## P4O6 (phosphorus trioxide) [P2_1/m, No. 11], (001) face
r2SCAN+rVV10 results
surface energy: 0.17 J/m²

## Ga7Sr2Na(011) surface [C222, No. 21]
r²SCAN results
surface energy: 0.61 J/m²